First-principles data

alpha-quartz GeO2, oxygen monovacancy adjacent to an yttrium-for-germanium substitution, charge 0, spin 1/2, about C1 symmetry, nucleus: Ge with 3 O at 1.77 to 1.82 Å, with the most spin by hybrid DFT (HSE06) (remark: this charge is never the stable one) → e²qQ/h of ⁷³Ge 25.9 MHz, asymmetry parameter η 0.87, spin density integrated over the atom's Voronoi cell 0.528 electrons, s-orbital spin population in the atom's PAW sphere 0.200 electrons, net p-electron spin within the atom's projector augmented-wave sphere 0.175 electrons, d-orbital spin population in the atom's PAW sphere 0.003 electrons